Computed values

MFM capacitor at V = 0 (film: Pca21 Hf₀.₅Zr₀.₅O₂ (001), both electrodes: Mo (110)), 8 cation planes thick, ordered alloy, bcc Mo strained to fit the film, abrupt single-domain model, polarization counted from cubic fluorite, with Ta in place of the metal of the electrode's first plane at its top interface, polarized toward the top interface / PBEsol on r²SCAN+rVV10 geometries (remark: the same calculation in HSE06 missed its lab check) / electron barrier (interface that the polarization points away from) 1.31 eV / electron barrier (interface that the polarization points toward) 1.02 eV / hole barrier (interface that the polarization points away from) 2.73 eV / hole barrier (interface that the polarization points toward) 3.03 eV
(001)-oriented tetragonal P4mm BaTiO₃ sandwiched between SrO-terminated SrRuO₃(001) (bottom) and Au(001) (top), with the electrodes shorted, 17 cation planes thick, ending in TiO2, cubic perovskite SrRuO3 and fcc Au strained to fit the film, abrupt single-domain model, polarized away from the top interface, reached by spontaneous reversal from the opposite polarity / TASK on r²SCAN+rVV10 geometries (remark: the same calculation in HSE06 missed its lab check; sensitive to the k-mesh; a band edge is near the Fermi level in r2SCAN+rVV10, so carriers may spill into the film) / electron barrier (interface that the polarization points away from) 0.31 eV / electron barrier (interface that the polarization points toward) 0.27 eV / hole barrier (interface that the polarization points away from) 2.32 eV / hole barrier (interface that the polarization points toward) 2.35 eV
a shorted capacitor of polar (Pca21) HfO2 (001) between C-ended TaC(111) electrodes, 8 cation planes thick, rock-salt TaC strained to fit the film, single domain, polarization counted from cubic fluorite / RPBE on r²SCAN+rVV10 geometries (remark: the same calculation in HSE06 missed its lab check; an electrode reconstructed; an interface reacted) / electron barrier (interface that the polarization points toward) 3.28 eV / hole barrier (interface that the polarization points toward) 1.42 eV
short-circuited Ru/wz-AlN/Ru heterostructure with all layers (0001)-oriented, 8 cation planes thick, hcp Ru strained to fit the film, abrupt single-domain model, with 1/3 H added for each outermost cation at its top interface, polarized toward the top interface / TASK on r²SCAN+rVV10 geometries (remark: the same calculation in HSE06 missed its lab check) / electron barrier (interface that the polarization points away from) 3.84 eV / electron barrier (interface that the polarization points toward) 3.93 eV / hole barrier (interface that the polarization points away from) 2.17 eV / hole barrier (interface that the polarization points toward) 2.08 eV
MFM capacitor at V = 0 (film: Pca21 HfO₂ (001), both electrodes: Mo (110)), 8 cation planes thick, bcc Mo strained to fit the film, abrupt single-domain model, polarization counted from cubic fluorite, with 1/2 O removed and 1/2 N added for each outermost cation at its top interface, polarized toward the top interface / RPBE on r²SCAN+rVV10 geometries (remark: the same calculation in HSE06 missed its lab check) / electron barrier (interface that the polarization points away from) 1.68 eV / electron barrier (interface that the polarization points toward) 1.42 eV / hole barrier (interface that the polarization points away from) 2.87 eV / hole barrier (interface that the polarization points toward) 3.13 eV
(001) slab of ZrO₂ in the monoclinic P21/c phase between shorted Pt(110) capacitor plates, 8 cation planes thick, clamped to the polar phase's lattice, twofold axis a along the polar phase's long axis, fcc Pt strained to fit the film, abrupt single-domain model / TASK on r²SCAN+rVV10 geometries (remark: the same calculation in HSE06 missed its lab check; the electrode is strained by up to 5.3%; an electrode reconstructed) / electron barrier (mean of both interfaces) 2.16 eV / hole barrier (mean of both interfaces) 2.80 eV
a shorted capacitor of tetragonal (P4mm) BaTiO3 (001) between Pt(001) electrodes, 17 cation planes thick, ending in TiO2, fcc Pt strained to fit the film, abrupt single-domain model, with Al in place of all the outermost cations at its top interface, polarized toward the top interface, reached by spontaneous reversal from the opposite polarity / LDA on r²SCAN+rVV10 geometries (remark: the same calculation in HSE06 missed its lab check; carriers spilled into the film in r2SCAN+rVV10, so barriers and fields reflect a pinned band edge, not the interface) / electron barrier (interface that the polarization points away from) 0.21 eV / electron barrier (interface that the polarization points toward) -0.21 eV / hole barrier (interface that the polarization points away from) 1.56 eV / hole barrier (interface that the polarization points toward) 1.98 eV
shorted capacitor of tetragonal (P4mm) BaTiO3 (001) between Ru(0001) electrodes, 11 cation planes thick, ending in TiO2, hcp Ru strained to fit the film, abrupt single-domain model / LDA on r²SCAN+rVV10 geometries (remark: the same calculation in HSE06 missed its lab check; carriers spilled into the film in r2SCAN+rVV10, so barriers and fields reflect a pinned band edge, not the interface) / electron barrier (interface that the polarization points away from) -0.03 eV / electron barrier (interface that the polarization points toward) -0.28 eV / hole barrier (interface that the polarization points away from) 1.77 eV / hole barrier (interface that the polarization points toward) 2.02 eV
a shorted capacitor of polar (Pca21) Hf0.5Zr0.5O2 (001) between Si-ended CoSi2(001) electrodes, 8 cation planes thick, ordered alloy, fluorite-type CoSi2 strained to fit the film, abrupt single-domain model, polarization counted from cubic fluorite, with 1/2 O added and 1/2 H added for each outermost cation at its top interface, polarized away from the top interface / LDA on r²SCAN+rVV10 geometries (remark: the same calculation in HSE06 missed its lab check; the electrode is strained by up to 5.1%; an electrode reconstructed) / electron barrier (interface that the polarization points away from) 1.99 eV / electron barrier (interface that the polarization points toward) 1.30 eV / hole barrier (interface that the polarization points away from) 1.97 eV / hole barrier (interface that the polarization points toward) 2.66 eV
(001) slab of Hf₀.₅Zr₀.₅O₂ in the monoclinic P21/c phase between shorted Ir(110) capacitor plates, 8 cation planes thick, ordered alloy, clamped to the polar phase's lattice, twofold axis a along the polar phase's long axis, fcc Ir strained to fit the film, abrupt single-domain model / TASK on r²SCAN+rVV10 geometries (remark: the same calculation in HSE06 missed its lab check) / electron barrier (mean of both interfaces) 2.54 eV / hole barrier (mean of both interfaces) 2.62 eV
shorted capacitor of tetragonal (P4mm) BaTiO3 (001) on SrO-ended SrRuO3(001) and under TiN(001), 17 cation planes thick, ending in TiO2, cubic perovskite SrRuO3 and rock-salt TiN strained to fit the film, abrupt single-domain model, polarized away from the top interface, reached by spontaneous reversal from the opposite polarity / RPBE on r²SCAN+rVV10 geometries (remark: the same calculation in HSE06 missed its lab check; the top electrode is strained by up to 6.1%; sensitive to spin; carriers spilled into the film in r2SCAN+rVV10, so barriers and fields reflect a pinned band edge, not the interface) / electron barrier (interface that the polarization points away from) -0.02 eV / electron barrier (interface that the polarization points toward) 0.00 eV / hole barrier (interface that the polarization points away from) 1.93 eV / hole barrier (interface that the polarization points toward) 1.91 eV
(001)-oriented tetragonal P4mm BaTiO₃ sandwiched between SrO-terminated SrRuO₃(001) (bottom) and Ag(001) (top), with the electrodes shorted, 17 cation planes thick, ending in TiO2, cubic perovskite SrRuO3 and fcc Ag strained to fit the film, abrupt single-domain model, polarized away from the top interface / PBEsol on r²SCAN+rVV10 geometries (remark: the same calculation in HSE06 missed its lab check; sensitive to spin; carriers spilled into the film in r2SCAN+rVV10, so barriers and fields reflect a pinned band edge, not the interface) / electron barrier (interface that the polarization points away from) -0.06 eV / electron barrier (interface that the polarization points toward) 0.01 eV / hole barrier (interface that the polarization points away from) 1.89 eV / hole barrier (interface that the polarization points toward) 1.82 eV
(001) slab of Hf₀.₅Zr₀.₅O₂ in the monoclinic P21/c phase between shorted Rh(110) capacitor plates, 8 cation planes thick, ordered alloy, clamped to the polar phase's lattice, twofold axis a along the polar phase's long axis, fcc Rh strained to fit the film, abrupt single-domain model / LDA on r²SCAN+rVV10 geometries (remark: the same calculation in HSE06 missed its lab check) / electron barrier (mean of both interfaces) 1.17 eV / hole barrier (mean of both interfaces) 2.55 eV
shorted SrRuO₃(001)/PbTiO₃(001)/SrRuO₃(001) MFM stack (tetragonal P4mm ferroelectric, RuO₂ electrode termination), 17 cation planes thick, ending in PbO, cubic perovskite SrRuO3 strained to fit the film, abrupt single-domain model, with Ca in place of all the outermost cations at its top interface, polarized away from the top interface / TASK on r²SCAN+rVV10 geometries (remark: the same calculation in HSE06 missed its lab check; sensitive to spin; a band edge is near the Fermi level in r2SCAN+rVV10, so carriers may spill into the film) / electron barrier (interface that the polarization points away from) 1.80 eV / electron barrier (interface that the polarization points toward) 0.23 eV / hole barrier (interface that the polarization points away from) 0.67 eV / hole barrier (interface that the polarization points toward) 2.25 eV
wurtzite Al₀.₈₆Sc₀.₁₄N(0001) film sandwiched between N-terminated VN(111) electrodes under short-circuit conditions, 8 cation planes thick, ordered alloy with zigzag chains of the rarer cation, rock-salt VN strained to fit the film, abrupt single-domain model / spin-polarized r²SCAN+rVV10 on geometries relaxed without spin (remark: the same calculation in HSE06 missed its lab check; an electrode reconstructed) / electron barrier (interface that the polarization points away from) 2.76 eV / electron barrier (interface that the polarization points toward) 2.94 eV / hole barrier (interface that the polarization points away from) 1.14 eV / hole barrier (interface that the polarization points toward) 0.96 eV
Mo(110)/wz-Al₀.₆₇Sc₀.₃₃N(0001)/Mo(110) heterostructure under short-circuit conditions, 8 cation planes thick, ordered alloy with zigzag chains of the rarer cation, bcc Mo strained to fit the film, abrupt single-domain model, with Nb in place of the metal of the electrode's first plane at its top interface, polarized away from the top interface / PBEsol on r²SCAN+rVV10 geometries (remark: the same calculation in HSE06 missed its lab check) / electron barrier (interface that the polarization points away from) 0.50 eV / electron barrier (interface that the polarization points toward) 1.20 eV / hole barrier (interface that the polarization points away from) 2.37 eV / hole barrier (interface that the polarization points toward) 1.68 eV
(001)-oriented polar orthorhombic HfO₂ (space group Pca2_1) between short-circuited titanium-terminated TiC(111) electrodes, 8 cation planes thick, rock-salt TiC strained to fit the film, abrupt single-domain model, polarization counted from cubic fluorite / PBEsol on r²SCAN+rVV10 geometries (remark: the same calculation in HSE06 missed its lab check; the film became distorted at an interface) / electron barrier (interface that the polarization points away from) 0.90 eV / electron barrier (interface that the polarization points toward) 0.47 eV / hole barrier (interface that the polarization points away from) 3.44 eV / hole barrier (interface that the polarization points toward) 3.87 eV
(001)-oriented polar orthorhombic HfO₂ (space group Pca2_1) between short-circuited nitrogen-terminated WN(0001) electrodes, 8 cation planes thick, NiAs-type WN strained to fit the film, abrupt single-domain model, polarization counted from cubic fluorite / RPBE on r²SCAN+rVV10 geometries (remark: the same calculation in HSE06 missed its lab check; the electrode is strained by up to 6.7%; an electrode reconstructed) / electron barrier (interface that the polarization points away from) 1.60 eV / hole barrier (interface that the polarization points toward) 0.07 eV
(001)-oriented polar orthorhombic Hf₀.₅Zr₀.₅O₂ (space group Pca2_1) between short-circuited titanium-terminated TiN(111) electrodes, 8 cation planes thick, ordered alloy, rock-salt TiN strained to fit the film, abrupt single-domain model, polarization counted from cubic fluorite, with 1/2 H added for each outermost cation at its top interface, polarized away from the top interface / LDA on r²SCAN+rVV10 geometries (remark: the same calculation in HSE06 missed its lab check; the film became distorted at an interface) / electron barrier (interface that the polarization points away from) 0.84 eV / electron barrier (interface that the polarization points toward) 0.32 eV / hole barrier (interface that the polarization points away from) 3.12 eV / hole barrier (interface that the polarization points toward) 3.64 eV
short-circuited Cr(001)/PbZr₀.₅Ti₀.₅O₃(001)/Cr(001) capacitor with a tetragonal P4mm film, 16 cation planes thick, ending in (Zr,Ti)O2 below and PbO above, ordered alloy, bcc Cr strained to fit the film, abrupt single-domain model, polarized toward the top interface / HSE06 band edges on the r²SCAN+rVV10 line-up (remark: this method missed its lab check; sensitive to spin) / electron barrier (interface that the polarization points away from) 0.79 eV / electron barrier (interface that the polarization points toward) 0.63 eV / hole barrier (interface that the polarization points away from) 2.75 eV / hole barrier (interface that the polarization points toward) 2.91 eV
a shorted capacitor of tetragonal (P4mm) BaTiO3 (001) between Al(001) electrodes, 17 cation planes thick, ending in BaO, fcc Al strained to fit the film, started as one domain, polarity named as it started / PBEsol on r²SCAN+rVV10 geometries (remark: the same calculation in HSE06 missed its lab check; the film split into two opposed domains, so its polarization and field are only means; an electrode reconstructed; sensitive to spin; carriers spilled into the film in r2SCAN+rVV10, so barriers and fields reflect a pinned band edge, not the interface; rough, as the potential in the film isn't linear) / electron barrier (interface that the polarization points away from) -0.41 eV / electron barrier (interface that the polarization points toward) -0.42 eV / hole barrier (interface that the polarization points away from) 2.18 eV / hole barrier (interface that the polarization points toward) 2.20 eV
a shorted capacitor of polar (Pca21) ZrO2 (001) between Ti-ended TiN(111) electrodes, 8 cation planes thick, rock-salt TiN strained to fit the film, abrupt single-domain model, polarization counted from cubic fluorite, with 1/2 N added for each outermost cation at its top interface, polarized toward the top interface / TASK on r²SCAN+rVV10 geometries (remark: the same calculation in HSE06 missed its lab check) / electron barrier (interface that the polarization points away from) 1.09 eV / electron barrier (interface that the polarization points toward) 0.66 eV / hole barrier (interface that the polarization points away from) 4.04 eV / hole barrier (interface that the polarization points toward) 4.47 eV
short-circuited capacitor of orthorhombic Pca2_1 Hf₀.₅Zr₀.₅O₂(001) with TaC(001) electrodes, 8 cation planes thick, ordered alloy, rock-salt TaC strained to fit the film, abrupt single-domain model, polarization counted from cubic fluorite / PBEsol with a finer k-mesh on r²SCAN+rVV10 geometries (remark: the same calculation in HSE06 missed its lab check; the electrode is strained by up to 5.3%) / electron barrier (interface that the polarization points away from) 2.51 eV / electron barrier (interface that the polarization points toward) 1.07 eV / hole barrier (interface that the polarization points away from) 1.55 eV / hole barrier (interface that the polarization points toward) 2.99 eV
tetragonal P4mm PbTiO₃(001) slab between two Ru-terminated RuAl(001) contacts held at the same potential, 16 cation planes thick, ending in TiO2 below and PbO above, CsCl-type RuAl strained to fit the film, abrupt single-domain model, polarized away from the top interface / RPBE on r²SCAN+rVV10 geometries (remark: the same calculation in HSE06 missed its lab check; the electrode is strained by up to 8.0%; carriers spilled into the film in r2SCAN+rVV10, so barriers and fields reflect a pinned band edge, not the interface) / electron barrier (interface that the polarization points away from) 0.29 eV / electron barrier (interface that the polarization points toward) -0.23 eV / hole barrier (interface that the polarization points away from) 1.46 eV / hole barrier (interface that the polarization points toward) 1.99 eV
(001)-oriented polar orthorhombic Hf₀.₅Zr₀.₅O₂ (space group Pca2_1) between short-circuited oxygen-terminated IrO₂(100) electrodes, 8 cation planes thick, ordered alloy, rutile IrO2 strained to fit the film, abrupt single-domain model, polarization counted from cubic fluorite, with 1/2 O removed and 1/2 F added for each outermost cation at its top interface, polarized toward the top interface / PBEsol with a finer k-mesh on r²SCAN+rVV10 geometries (remark: the same calculation in HSE06 missed its lab check; an electrode reconstructed; the film became distorted at an interface) / electron barrier (interface that the polarization points away from) 3.15 eV / electron barrier (interface that the polarization points toward) 1.55 eV / hole barrier (interface that the polarization points away from) 0.88 eV / hole barrier (interface that the polarization points toward) 2.48 eV
MFM capacitor at V = 0 (film: Pca21 HfO₂ (111), both electrodes: Ru (0001)), 6 cation planes thick, hcp Ru strained to fit the film, abrupt single-domain model, polarization counted from cubic fluorite, with 1/2 H added for each outermost cation at its top interface, polarized toward the top interface / HSE06 band edges on the r²SCAN+rVV10 line-up (remark: this method missed its lab check) / electron barrier (interface that the polarization points away from) 2.53 eV / electron barrier (interface that the polarization points toward) 2.64 eV / hole barrier (interface that the polarization points away from) 3.61 eV / hole barrier (interface that the polarization points toward) 3.49 eV
Ir(111)/wz-GaN(0001)/Ir(111) heterostructure under short-circuit conditions, 8 cation planes thick, fcc Ir strained to fit the film, abrupt single-domain model / self-consistent HSE06 on r²SCAN+rVV10 geometries (remark: the same calculation in HSE06 missed its lab check; in GaN, electron barriers came out too high and hole barriers too low; a hybrid is unreliable in the metal) / electron barrier (interface that the polarization points away from) 1.75 eV / electron barrier (interface that the polarization points toward) 2.26 eV / hole barrier (interface that the polarization points away from) 1.50 eV / hole barrier (interface that the polarization points toward) 0.99 eV
(001)-oriented polar orthorhombic Hf₀.₅Zr₀.₅O₂ (space group Pca2_1) between short-circuited oxygen-terminated RuO₂(100) electrodes, 8 cation planes thick, ordered alloy, rutile RuO2 strained to fit the film, abrupt single-domain model, polarization counted from cubic fluorite, with 1 O removed for each outermost cation at its top interface, polarized toward the top interface / r²SCAN+rVV10 (remark: the same calculation in HSE06 missed its lab check; an electrode reconstructed) / electron barrier (interface that the polarization points away from) 3.55 eV / electron barrier (interface that the polarization points toward) 2.36 eV / hole barrier (interface that the polarization points away from) 1.08 eV / hole barrier (interface that the polarization points toward) 2.26 eV
MFM capacitor at V = 0 (film: Pca21 ZrO₂ (001), both electrodes: W (110)), 8 cation planes thick, bcc W strained to fit the film, abrupt single-domain model, polarization counted from cubic fluorite, with 1/2 F added for each outermost cation at its top interface, polarized toward the top interface / LDA on r²SCAN+rVV10 geometries (remark: the same calculation in HSE06 missed its lab check) / electron barrier (interface that the polarization points away from) 1.28 eV / electron barrier (interface that the polarization points toward) 1.44 eV / hole barrier (interface that the polarization points away from) 2.52 eV / hole barrier (interface that the polarization points toward) 2.37 eV
wurtzite Zn₀.₆₇Mg₀.₃₃O(0001) film sandwiched between Hf-terminated HfN(111) electrodes under short-circuit conditions, 8 cation planes thick, ordered alloy with zigzag chains of the rarer cation, rock-salt HfN strained to fit the film, single domain / PBEsol with a finer k-mesh on r²SCAN+rVV10 geometries (remark: the same calculation in HSE06 missed its lab check; an interface reacted; carriers spilled into the film in r2SCAN+rVV10, so barriers and fields reflect a pinned band edge, not the interface) / electron barrier (interface that the polarization points away from) -0.24 eV / electron barrier (interface that the polarization points toward) -0.97 eV / hole barrier (interface that the polarization points away from) 1.87 eV / hole barrier (interface that the polarization points toward) 2.60 eV
MFM capacitor at V = 0 (film: Pca21 Hf₀.₅Zr₀.₅O₂ (001), both electrodes: Nb (110)), 8 cation planes thick, ordered alloy, bcc Nb strained to fit the film, abrupt single-domain model, polarization counted from cubic fluorite / PBEsol with a finer k-mesh on r²SCAN+rVV10 geometries (remark: the same calculation in HSE06 missed its lab check) / electron barrier (interface that the polarization points toward) 0.85 eV
short-circuited metal-ferroelectric-metal capacitor with (001)-oriented Pca21 ZrO₂ and NiAl(110) electrodes, 8 cation planes thick, CsCl-type NiAl strained to fit the film, abrupt single-domain model, polarization counted from cubic fluorite / RPBE on r²SCAN+rVV10 geometries (remark: the same calculation in HSE06 missed its lab check; the electrode is strained by up to 7.8%; an electrode reconstructed) / electron barrier (interface that the polarization points toward) 1.04 eV